PBEsol predicts that Ni₁₆Fe₆CoMn (Cmmm, No. 65) has an average volume per atom of 10.7 A^3/atom.
PET-OMat-S (machine-learned potential) gives V₂ZrCaO₈ (I4̄m2, No. 119) an average volume per atom of 13.1 A^3/atom.
MACE-MPA-0 (machine-learned potential) predicts that CsKPdH2 (I4mm) has an average volume per atom of 25.6 A^3/atom.
SevenNet-l3i5 (machine-learned potential) predicts that PtNiNb (Pmmn, No. 59) has an average volume per atom of 14.9 A^3/atom.